Computed values

Within r2SCAN+rVV10, the band of the torsion of OH bonded to Hf (one mode per cell) at the reacting site before the step Hf-O-H* + AlMe3 → Hf-O-AlMe2* + CH4 (earlier: HfCl4 binds at O-H and loses Cl as HCl, then H2O replaces the grafted group's Cl with OH, releasing HCl (three times)) on α-cristobalite SiO2(101) with 4.9 single silanols per nm² (1.6 nm² cell) (remark: less sure, as it couples to atoms that were held) is found to have a share of the named motion in the band of 76 %. Within r2SCAN on HSE06 geometries, Al on Si's site next to Al on Si's site in Si2N2O (Cmc21) (charge 0, spin 1, about C1 symmetry, nucleus: O with 2 Si at 1.61 to 1.64 Å, 4.54 Å from the atom with the most spin) is found to have a quadrupole coupling eQVzz/h of ¹⁷O of -4.80 MHz and a net spin on the atom (in its Voronoi cell) of 0.025 electrons. Within PBEsol on HSE06 geometries, the Cd–Li complex (Cd_{Ga}–Li_{i}) in wurtzite GaN (charge +1, spin 1/2, about Cs symmetry, nucleus: Ga with 4 N at 1.92 to 2.00 Å and 1 Li at 2.41 Å, 5.25 Å from the atom with the most spin, mean of 2 alike) is found to have a quadrupole coupling eQVzz/h of ⁶⁹Ga of 16.2 MHz and a net spin on the atom (in its Voronoi cell) of 0.002 electrons. Within DD-PBE0 on HSE06 geometries, the S–Ta complex (S_{O}–Ta_{Hf}) in monoclinic HfO2 (charge -1, spin 1, on the O site with 3 Hf at a mean 2.08 Å, about C1 symmetry, nucleus: Ta with 6 O at 2.14 to 2.24 Å and 1 S at 2.33 Å, part of the defect and with the most spin) (remark: transition-metal guests' couplings missed their lab check; much of the isotropic part may be the PAW potential's error; the PAW potential made test molecules' isotropic parts too large; the orbital term is left out, and may be large; the isotropic part lacks core polarization) is found to have an isotropic ¹⁸¹Ta hyperfine coupling a of -443 MHz. gaseous PbH (name: lead monohydride) was studied in binary-encounter-Bethe (BEB) theory on G0W0 levels//ωB97X-D3(BJ) (remark: not checked against measurements; too low, as an outer core shell is left out), where its electron-impact ionization rate coefficient (Maxwellian electrons, kT = 2 eV) equals 1.2e-15 m³/s, its electron-impact ionization rate coefficient (Maxwellian electrons, kT = 3 eV) equals 5.6e-15 m³/s, its electron-impact ionization rate coefficient (Maxwellian electrons, kT = 5 eV) equals 2.2e-14 m³/s and its electron-impact ionization rate coefficient (Maxwellian electrons, kT = 10 eV) equals 7e-14 m³/s. Within DFT (r2SCAN), a cubic Rh(211) slab (Fm-3m) (15.5 Å slab, relaxed in the 1×1 cell, cut between atomic planes 0.78 Å apart) (remark: r2SCAN probably overstates the clean faces' magnetism) is found to have a work function of 4.8 eV. Experiment gives Rh (fcc, Fm-3m) a work function of 4.8 eV (photoelectric). an O vacancy near the interface of Al-doped HfO2/SiO2 on Si(001) (2.3 Å into the amorphous SiO2 from interface 2, the first interface of SiO2 with HfO2, total charge 0, reaction: Si-Si + H2 → Si-H + H-Si) was studied in DFT (r2SCAN) (remark: one path at one site in one model; only H's modes are counted; not checked against measurements), where its zero-point correction to the forward barrier (with hydrogen) equals 0.016 eV, its zero-point correction to the forward barrier (with deuterium) equals 0.012 eV, its zero-point correction to the reverse barrier (with hydrogen) equals -0.119 eV, its zero-point correction to the reverse barrier (with deuterium) equals -0.084 eV, its zero-point correction to the reaction energy (with hydrogen) equals 0.136 eV and its zero-point correction to the reaction energy (with deuterium) equals 0.096 eV. Within harmonic transition-state theory on optB88-vdW//rev-vdW-DF2, on Ir(100), the step Ir(CF3C(O)CC(CF3)O)(a) → Ir(a) + CF3C(O)CC(CF3)O(a) (remark: the same calculation in rev-vdW-DF2 missed its lab check on barriers) is found to have a log10 of the forward rate constant in s⁻¹ (200 °C) of 4.0, a log10 of the forward rate constant in s⁻¹ (300 °C) of 5.7, a log10 of the forward rate constant in s⁻¹ (400 °C) of 6.9 and a log10 of the backward rate constant in s⁻¹ (300 °C, per site at unit coverages) of 5.8.